First-principles data

Q: What does HSE06 give for a gold-on-platinum substitution in PtAg3 [Pm-3m, No. 221] (1/8 substitution)?
A: The near-Fermi-level density of states (DOS, window half-width ≈ 0.4 eV) is 0.209 states/eV per atom.

Task: estimate the r2SCAN+rVV10 result for MnCo2Al4 [R-3m].
Answer: near-Fermi-level density of states (DOS, window half-width ≈ 0.4 eV) 0.406 states/eV per atom and maximum local spin moment 3.259 Bohr magnetons

Task: estimate the PBEsol result for a neutral vacant carbon site (site 5 of 5) in Si7C5 [Pm, No. 6] (24-site supercell).
Answer: near-Fermi-level density of states (DOS, window half-width ≈ 0.4 eV) 0.201 states/eV per atom

Task: estimate the r2SCAN result for PtAuAl2 [P21/c, No. 14].
Answer: near-Fermi-level density of states (DOS, window half-width ≈ 0.4 eV) 0.217 states/eV per atom

Q: What does LDA give for an iridium-on-platinum substitution (site 1 of 2) in Pt4Cu3 [I4/mmm, No. 139] (1/20 substitution)?
A: The near-Fermi-level density of states (DOS, window half-width ≈ 0.4 eV) is 0.950 states/eV per atom.

Q: What does r2SCAN+SOC give for neutral silver on the aluminum site (site 1 of 2) in Ag3Al4 [R3, No. 146] (28-site supercell)?
A: The near-Fermi-level density of states (DOS, window half-width ≈ 0.4 eV) is 0.315 states/eV per atom.

Q: What does r2SCAN give for Ag3AsSe4 [P-43m, No. 215]?
A: The near-Fermi-level density of states (DOS, window half-width ≈ 0.4 eV) is 0.387 states/eV per atom.

Q: What does r2SCAN+D3(BJ) give for a niobium-on-hafnium substitution (site 1 of 3) in Hf3VN4 [R-3m, No. 166] (5.56% Nb-doped)?
A: The near-Fermi-level density of states (DOS, window half-width ≈ 0.4 eV) is 0.398 states/eV per atom.

Task: estimate the r2SCAN+SOC result for neutral silver on the gold site (site 2 of 2) in Au2Ag [Pnma, No. 62] (24-site supercell).
Answer: near-Fermi-level density of states (DOS, window half-width ≈ 0.4 eV) 0.258 states/eV per atom

Task: estimate the r2SCAN+rVV10 result for VNi6Si [P4/mmm] (remark: doubtful: the average over energy may be far from the value at the Fermi level itself, and can even change the other way).
Answer: near-Fermi-level density of states (DOS, window half-width ≈ 0.4 eV) 0.787 states/eV per atom

Q: What does HLE17 give for TiNb2Al2 [P4/mbm, No. 127]?
A: The near-Fermi-level density of states (DOS, window half-width ≈ 0.4 eV) is 0.841 states/eV per atom.

Q: What does PBEsol give for a neutral Ag-on-In antisite in Ag6InSb [Pmm2] (32-atom cell)?
A: The near-Fermi-level density of states (DOS, window half-width ≈ 0.4 eV) is 0.278 states/eV per atom.

Q: What does r2SCAN give for SrMg6Al2 [P4/mmm, No. 123]?
A: The near-Fermi-level density of states (DOS, window half-width ≈ 0.4 eV) is 0.372 states/eV per atom.

Task: estimate the r2SCAN result for Cu3AlS4 [I-42m, No. 121].
Answer: near-Fermi-level density of states (DOS, window half-width ≈ 0.4 eV) 0.606 states/eV per atom

Q: What does SOGGA give for Y substituting for Sc in CaMgScIn [F-43m] (1 in 8)?
A: The near-Fermi-level density of states (DOS, window half-width ≈ 0.4 eV) is 0.690 states/eV per atom.

Q: What does PBEsol give for a lutetium-on-niobium substitution in A15 Nb3Al (4.17% Lu-doped)?
A: The near-Fermi-level density of states (DOS, window half-width ≈ 0.4 eV) is 1.186 states/eV per atom.

Q: What does r2SCAN give for Ti2N2Se [C2/m]?
A: The near-Fermi-level density of states (DOS, window half-width ≈ 0.4 eV) is 0.134 states/eV per atom.

Task: estimate the r2SCAN result for TaGe [F-43m, No. 216].
Answer: near-Fermi-level density of states (DOS, window half-width ≈ 0.4 eV) 0.717 states/eV per atom

Task: estimate the HSE06 result for a cobalt-on-nickel substitution (site 2 of 2) in TiNi4Al5 [P4/mmm, No. 123] (1/16 substitution).
Answer: near-Fermi-level density of states (DOS, window half-width ≈ 0.4 eV) 0.374 states/eV per atom

Q: What does r2SCAN give for a carbon-on-silicon substitution in hexagonal Ti5Si3 (1/12 substitution)?
A: The near-Fermi-level density of states (DOS, window half-width ≈ 0.4 eV) is 0.647 states/eV per atom.

Task: estimate the HSEsol result for a titanium-on-scandium substitution in ScTe2 [C2/m, No. 12] (1/10 substitution).
Answer: near-Fermi-level density of states (DOS, window half-width ≈ 0.4 eV) 0.213 states/eV per atom

Q: What does r2SCAN+SOC give for Y6In2N [Fm-3m] (remark: doubtful)?
A: The near-Fermi-level density of states (DOS, window half-width ≈ 0.4 eV) is 0.746 states/eV per atom.

Task: estimate the PBEsol result for a neutral vacant scandium site (site 2 of 2) in Sc3TiN4 [Cmmm, No. 65] (32-site supercell).
Answer: near-Fermi-level density of states (DOS, window half-width ≈ 0.4 eV) 0.093 states/eV per atom

Task: estimate the r2SCAN+D3(BJ) result for a neutral vacant antimony site in La4SbAs2Te [P2/m, No. 10] (32-site supercell).
Answer: near-Fermi-level density of states (DOS, window half-width ≈ 0.4 eV) 0.425 states/eV per atom

Q: What does HSE06 give for Ti2CN [P3m1, No. 156]?
A: The near-Fermi-level density of states (DOS, window half-width ≈ 0.4 eV) is 0.240 states/eV per atom.

Q: What does HISS give for UMn4P2 [P42/mnm, No. 136]?
A: The near-Fermi-level density of states (DOS, window half-width ≈ 0.4 eV) is 0.337 states/eV per atom.

Task: estimate the r2SCAN result for a phosphorus-on-sulfur substitution (site 1 of 2) in Pt2SSe2Te [Cm, No. 8] (1/6 substitution).
Answer: near-Fermi-level density of states (DOS, window half-width ≈ 0.4 eV) 0.206 states/eV per atom

Task: estimate the PBEsol result for a neutral vacant yttrium site (next to 12 Ni and 4 Y) in Y3HfNi8 [R3m, No. 160] (36-site supercell).
Answer: near-Fermi-level density of states (DOS, window half-width ≈ 0.4 eV) 0.786 states/eV per atom

Task: estimate the WC result for Ti2MoAl2 [P-1, No. 2].
Answer: near-Fermi-level density of states (DOS, window half-width ≈ 0.4 eV) 0.736 states/eV per atom

Task: estimate the r2SCAN-L result for a carbon-on-sulfur substitution in La3S4 [I-43d, No. 220] (1/16 substitution) (remark: doubtful: the average over energy may be far from the value at the Fermi level itself, and can even change the other way).
Answer: near-Fermi-level density of states (DOS, window half-width ≈ 0.4 eV) 0.610 states/eV per atom

Task: estimate the LDA result for a neutral Ag vacancy (14-fold site) in CaMg2LaAg4 [R-3m] (32-atom cell).
Answer: near-Fermi-level density of states (DOS, window half-width ≈ 0.4 eV) 0.573 states/eV per atom

Q: What does HSE06 give for a fluorine-on-oxygen substitution in Zr3NbO [R-3m, No. 166] (1/7 substitution)?
A: The near-Fermi-level density of states (DOS, window half-width ≈ 0.4 eV) is 0.564 states/eV per atom.